Computed values

crystal & system & theory & remark & ¹⁷O quadrupolar coupling constant C_Q [MHz] & quadrupole asymmetry parameter η \\
\hline
am-InGaZnO$_4$ & O atom (bonded to 1 In and 3 Zn; 3.15 Å from the defect) at interstitial H (charge -1; as H on metal; nearest metals Zn at 1.7 Å, Zn at 1.7 Å, Ga at 2.8 Å, Zn at 3.4 Å and Ga at 3.5 Å) & r²SCAN & such values missed their lab check; a learned potential made the glass; usually not the lowest form at this charge; includes a lasting rearrangement of the glass & -2.77 & 0.61 \\